First-principles data

Ni4Au2Sn7(100) surface (C2/m) (t_film = 6.6 Å) was studied in r2SCAN+rVV10, where its work function φ equals 4.69 eV.